Calculated properties

Formula	Space group	System	Method	Remark	Result
dimerized Si(100) slab (2×1 reconstruction, one terminal H per dimer atom)	-	band of the rock of CH2 bonded to two C (mixed with the rock of CH3 bonded to C; one mode per cell) at the reacting site after the step Si-H* + Ru(EtCp)(dmpd) → Si-Ru(EtCp)* + Hdmpd (dmpd = 2,4-dimethylpentadienyl), 1.2 nm² supercell	PBEsol	the product may have lower forms	harmonic frequency 751 cm^-1
nitrided 4H-SiC/SiO₂ stack with (0001) and (000-1) interfaces	-	Si atom (bonded to 1 H at 1.48 Å and 3 C at 1.88 Å; bonded to the added H; 0.8 Å into the 4H-SiC from the interface at the Si face (0001) of 4H-SiC) at an O vacancy with added 2 H (charge +2; 1.3 Å into the amorphous SiO2 from the interface at the Si face (0001) of 4H-SiC) in a stack	PBEsol ΔSCF on HSE06 geometries	atoms' shifts narrowly missed their lab check; one small model of the interface; the frozen core made Si's shifts 12% too large in test molecules	Si 2p core-level shift (CLS) referenced to the same atom in the defect-free cell 0.32 eV; Si 2p initial-state shift referenced to the same atom without the defect 0.42 eV; final-state component of the Si 2p CLS vs. the same atom in the defect-free cell -0.10 eV
bixbyite In2O3	Ia-3	Sn on In's site next to interstitial O, charge 0, spin 1/2, on the In site with 6 O at a mean 2.19 Å, about C1 symmetry, nucleus: In with 6 O at 2.09 to 2.21 Å, 3.84 Å from the atom with the most spin	PBEsol on HSE06 geometries	this charge is never the stable one	¹¹⁵In nuclear quadrupole coupling constant 142 MHz; net spin within the atom's Voronoi cell 0.003 electrons
amorphous SiO₂ with 4.1 OH/nm²	-	band of the Si-O stretch of OH bonded to Si (mixed with the bend of OH bonded to Si; the 3rd highest in wavenumber of 3 such; one mode per cell) at the reacting site after the step O-H* + O-Ru(C5H5)* → (O)2Ru* + CpH (earlier: RuCp2 binds at O-H and loses Cp as CpH), 1.5 nm² supercell	rev-vdW-DF2	not checked against measurements; one small patch, and a learned potential made the glass; the product may have lower forms	per-cell infrared absorption intensity for light polarized normal to the surface 3.6 km/mol
[Cr(C₂H₈NO)(OH)(H₂O)₄]3+ (solvent: water)	-	octahedral, quartet, ligand bound by 1 alcohol OH, protonated at amine N and coordinated alcohol O; ligand, in any protonation state: ethanolamine	ωB97M-V/SMD//B3LYP-D4 with no outer waters	-	HOMO energy -10.709 eV; lowest unoccupied molecular orbital (LUMO) energy (state may be diffuse) -0.069 eV; solvation energy ΔE_solv in implicit solvent -1784.1 kJ mol⁻¹; dipole moment in the center-of-mass frame 5.24 D
clean β-Ga₂O₃(010) surface	-	F atom (in C4F5; bonded to C; F-C 1.39 Å; one of 4 alike) of reacted hexafluorobutadiene (split into F (on Ga) and C4F5 (on Ga and O)), adsorption density 0.73 nm⁻²	PBEsol ΔSCF on r²SCAN+rVV10 geometries	its lab check passed, but had no case like this; the surface is metastable, as it has a lower form; other products may be lower	F 1s BE (vs. E_vac of the adsorbate-free surface, one-point calibration to experiment) 691.88 eV
Re_6 on single-layer MoSe₂	-	minimum-energy configuration found, non-reacted with the surface	r²SCAN+rVV10	this method missed its lab check	formation energy per atom with respect to bulk metal 3.29 eV; average binding energy per atom of the supported cluster, free-atom reference (positive = bound) 4.67 eV
a-InGaZnO (In:Ga:Zn = 3:1:1)	-	Ga atom (bonded to 5 O at 1.87 to 2.00 Å), pristine, quenched model 6	HSE06 on r²SCAN geometries	such values missed their lab check; a learned potential made the glass	NQCC C_Q for Ga-71 6.9 MHz